{"formula": "Ag₆InAl", "sg": "R-3", "xc": "MACE-MPA-0 (machine-learned potential)", "formation energy [eV/atom]": 0.00}
{"formula": "Ba₂ZnNAs", "sg": "P2₁/m", "xc": "r2SCAN", "formation energy [eV/atom]": -0.94}
{"formula": "Sr₂AgBi", "sg": "Fm-3m", "xc": "PBEsol+D3(BJ)", "formation energy [eV/atom]": -0.73}
{"formula": "BaSrCd₄", "sg": "F-43m", "xc": "r2SCAN+rVV10", "remark": "doubtful: it includes the strain energy of another functional's geometry", "formation energy [eV/atom]": -0.32}
{"formula": "Ir₇NiSn₂Ge₂", "sg": "Cm", "xc": "PBEsol", "formation energy [eV/atom]": -0.06}
{"formula": "ZrAg₂In", "sg": "Fm-3m", "xc": "r2SCAN+SOC", "formation energy [eV/atom]": -0.16}
{"formula": "VPt₂Pd₆", "sg": "Fmmm", "xc": "r2SCAN", "formation energy [eV/atom]": -0.23}
{"formula": "LuCo₂Ge₂", "sg": "I4/mmm", "xc": "MS-B86bl", "remark": "doubtful: it includes the strain energy of another functional's geometry", "formation energy [eV/atom]": -0.61}
{"formula": "Sc₃BiS₆", "sg": "P2₁/m", "xc": "r2SCAN", "formation energy [eV/atom]": -1.72}
{"formula": "Sr₂GeAs₂", "sg": "P2₁/c", "xc": "PBEsol+D3(BJ)", "formation energy [eV/atom]": -0.92}
{"formula": "LaAlGe₂", "sg": "Cmcm", "xc": "r2SCAN+SOC", "remark": "doubtful: it includes the strain energy of another functional's geometry", "formation energy [eV/atom]": -0.56}
{"formula": "Ge2Sb4STe7", "sg": "Pm", "xc": "r2SCAN", "remark": "doubtful: it includes the strain energy of another functional's geometry", "formation energy [eV/atom]": -0.09}